DFT results

[GFN1-xTB (tight binding)] Sn2Ge5Si (P3m1, No. 156), +1.5% strain applied along the [0001] axis: strain energy Es = 1.862 meV atom⁻¹, uniaxial stress σ (positive in tension) = 1.478 GPa
[PW91] Pb2CdSeTe2 (I4mm, No. 107), (001) in-plane biaxial strain of +3% (remark: doubtful): DOS within ~0.2 eV of EF = 0.047 states/eV per atom
[PBE] Cd5STe4 (R3m, No. 160) (remark: doubtful: the gap is so narrow that the bands may be inverted): CBM effective mass = 0.05 m₀
[LDA] PbZnSnS4 (R3m, No. 160), at the lattice parameters of PbZnGeS4: DOS within ~0.2 eV of EF = 0.274 states/eV per atom
[PBE] La2MnSi3 (P6/mmm, No. 191): V/N = 21.8 Å³/atom
[optB88-vdW] HfZr3O8 (Pmmm, No. 47), under an applied pressure of 6 GPa: V/N = 10.9 Å³/atom
[AM05] HfTa2C3 (P-3m1, No. 164), (0001) in-plane biaxial strain of -3.6%: DOS within ~0.2 eV of EF = 0.275 states/eV per atom, strain energy Es = 59.82 meV atom⁻¹, mean in-plane stress (negative in compression) = -24.60 GPa
[TPSS] SnSi5 (P3m1), +1.2% biaxial strain in the (0001) plane: theoretical band gap = 0.19 eV